First-principles data

crystal & system & theory & remark & result \\
\hline
bare W(110) & ordered monolayer of the thiol C12H23F3S (R-SH → RS* + ½ H2, R = 12,12,12-trifluorododecyl), 4.72 molecules per nm², 1 per cell & BEEF-vdW on rev-vdW-DF2 geometries & not checked against measurements & reaction energy per molecule (from the uncoated surface and the gas, negative if favourable) -2.85 eV; work function of the uncoated surface 5.07 eV \\
bare Ir(111) surface & ordered monolayer of the thiol C4H10S (R-SH → RS* + ½ H2, R = butyl), 3.93 molecules per nm², 1 per cell & BEEF-vdW on rev-vdW-DF2 geometries & not checked against measurements; a thicker slab probably binds a little more strongly & reaction energy per molecule (from the uncoated surface and the gas, negative if favourable) -1.56 eV \\
bare Cu(111) surface & ordered monolayer of C6H6O (R-OH → RO* + ½ H2, R = phenyl), 5.21 molecules per nm², 2 per cell & BEEF-vdW on rev-vdW-DF2 geometries & not checked against measurements & reaction energy per molecule (from the uncoated surface and the gas, negative if favourable) 0.07 eV; work function of the uncoated surface 4.99 eV \\
bare monoclinic HfO2(001) & ordered monolayer of the amine C8H19N (R-NH2 → RNH2*, R = octyl), 3.79 molecules per nm², 1 per cell & BEEF-vdW on rev-vdW-DF2 geometries & not checked against measurements & reaction energy per molecule (from the uncoated surface and the gas, negative if favourable) -1.64 eV \\
bare Au(111) surface & ordered monolayer of the phosphonic acid C12H27O3P (R-PO(OH)2 → RPO3* + H2, R = dodecyl), 4.58 molecules per nm², 1 per cell & r²SCAN+rVV10 on rev-vdW-DF2 geometries & not checked against measurements; without the herringbone reconstruction & reaction energy per molecule (from the uncoated surface and the gas, negative if favourable) 0.26 eV; work function of the uncoated surface 5.25 eV \\
clean (001) surface of monoclinic WO$_{3}$ & ordered monolayer of the thiol C11H24OS (R-SH → RS* + H*, R = 11-hydroxyundecyl, H* on a surface anion), 1.84 molecules per nm², 1 per cell & rev-vdW-DF2 & not checked against measurements; protons moved, so the layer isn't quite the equation's product & reaction energy per molecule (from the uncoated surface and the gas, negative if favourable) -1.72 eV; reaction energy per area (from the uncoated surface and the gas, negative if favourable) -3.2 eV/nm² \\
bare Ru(0001) & ordered monolayer of the thiol C12H26S (R-SH → RS* + ½ H2, R = dodecyl), 3.97 molecules per nm², 1 per cell & rev-vdW-DF2 & not checked against measurements & reaction energy per molecule (from the uncoated surface and the gas, negative if favourable) -3.13 eV; reaction energy per area (from the uncoated surface and the gas, negative if favourable) -12.4 eV/nm²; work function of the uncoated surface 5.34 eV \\
clean α-Al$_{2}$O$_{3}$(0001) surface & ordered monolayer of the phosphonic acid C12H24F3O3P (R-PO(OH)2 → RPO3H* + H*, R = 12,12,12-trifluorododecyl, H* on a surface anion), 3.83 molecules per nm², 3 per cell & BEEF-vdW on rev-vdW-DF2 geometries & not checked against measurements; includes a rearrangement of the surface & reaction energy per molecule (from the uncoated surface and the gas, negative if favourable) -3.91 eV \\
bare monoclinic ZrO2(-111) & ordered monolayer of the phosphonic acid C4H11O3P (R-PO(OH)2 → RPO3H* + H*, R = butyl, H* on a surface anion), 4.51 molecules per nm², 2 per cell & optB88-vdW on rev-vdW-DF2 geometries & not checked against measurements; a proton has passed between the heads, so the equation gives their average form & reaction energy per molecule (from the uncoated surface and the gas, negative if favourable) -3.10 eV \\
bare Mo(110) surface & ordered monolayer of the sulfonic acid C4H10O3S (R-SO3H → RSO3* + ½ H2, R = butyl), 4.77 molecules per nm², 1 per cell & optB88-vdW on rev-vdW-DF2 geometries & not checked against measurements & reaction energy per molecule (from the uncoated surface and the gas, negative if favourable) -3.00 eV \\
clean TiN(100) & ordered monolayer of the alkyne C14H26 (R-C≡CH → RCC* + ½ H2, R = dodecyl), 3.74 molecules per nm², 1 per cell & rev-vdW-DF2 & not checked against measurements & reaction energy per molecule (from the uncoated surface and the gas, negative if favourable) -1.24 eV; reaction energy per area (from the uncoated surface and the gas, negative if favourable) -4.6 eV/nm²; work function of the uncoated surface 3.20 eV \\
pristine anatase TiO$_{2}$(101) & ordered monolayer of the thiol C2H6S (R-SH → RS* + H*, R = ethyl, H* on a surface anion), 2.58 molecules per nm², 1 per cell & r²SCAN+rVV10 on rev-vdW-DF2 geometries & not checked against measurements; protons moved, so the layer isn't quite the equation's product & reaction energy per molecule (from the uncoated surface and the gas, negative if favourable) -1.02 eV \\
(101) surface of α-cristobalite SiO$_{2}$ with a single-silanol density of 4.9 nm⁻² & ordered monolayer of the silanetriol C8H20O3Si (O-H* + R-Si(OH)3 → O-Si(OH)2R* + H2O, R = octyl), 2.45 molecules per nm², 1 per cell & r²SCAN+rVV10 on rev-vdW-DF2 geometries & not checked against measurements; the silanes aren't cross-linked & reaction energy per molecule (from the uncoated surface and the gas, negative if favourable) -1.38 eV \\
Si(100)-(2×1), with one H on each dimer atom & ordered monolayer of the alkene C14H12 (Si-H* + R-CH=CH2 → Si-CH2CH2R*, R = biphenyl-4-yl), 3.38 molecules per nm², 2 per cell & r²SCAN+rVV10 on rev-vdW-DF2 geometries & not checked against measurements & reaction energy per molecule (from the uncoated surface and the gas, negative if favourable) -2.02 eV \\
bare wurtzite ZnO(10-10) & ordered monolayer of the thiol C18H38S (R-SH → RS* + H*, R = octadecyl, H* on a surface anion), 3.98 molecules per nm², 2 per cell & optB88-vdW on rev-vdW-DF2 geometries & not checked against measurements & reaction energy per molecule (from the uncoated surface and the gas, negative if favourable) -3.98 eV \\
bare Co(0001) surface & ordered monolayer of the amine C18H39N (R-NH2 → RNH2*, R = octadecyl), 3.81 molecules per nm², 1 per cell & optB88-vdW on rev-vdW-DF2 geometries & not checked against measurements & reaction energy per molecule (from the uncoated surface and the gas, negative if favourable) -2.84 eV \\
bare Ag(111) surface & ordered monolayer of the carboxylic acid C5H10O2 (R-COOH → RCOO* + ½ H2, R = butyl), 3.97 molecules per nm², 2 per cell & BEEF-vdW on rev-vdW-DF2 geometries & not checked against measurements & reaction energy per molecule (from the uncoated surface and the gas, negative if favourable) -0.34 eV; work function of the uncoated surface 4.67 eV \\
clean Cu$_{2}$O(111) & ordered monolayer of the thiol C2H6S (R-SH → RS* + H*, R = ethyl, H* on a surface anion), 3.23 molecules per nm², 1 per cell & r²SCAN+rVV10 on rev-vdW-DF2 geometries & not checked against measurements; a non-stoichiometric surface may be more stable; includes a rearrangement of the surface & reaction energy per molecule (from the uncoated surface and the gas, negative if favourable) -2.01 eV \\
bare Pt(111) surface & ordered monolayer of the thiol C12H10S (R-SH → RS* + ½ H2, R = biphenyl-4-yl), 4.28 molecules per nm², 2 per cell & rev-vdW-DF2 & not checked against measurements & reaction energy per molecule (from the uncoated surface and the gas, negative if favourable) -2.00 eV; reaction energy per area (from the uncoated surface and the gas, negative if favourable) -8.6 eV/nm²; work function of the uncoated surface 5.99 eV \\
bare Rh(111) surface & ordered monolayer of the phosphonic acid C12H27O3P (R-PO(OH)2 → RPO3H* + ½ H2, R = dodecyl), 3.22 molecules per nm², 1 per cell & r²SCAN+rVV10 on rev-vdW-DF2 geometries & not checked against measurements & reaction energy per molecule (from the uncoated surface and the gas, negative if favourable) -2.64 eV; work function of the uncoated surface 5.26 eV \\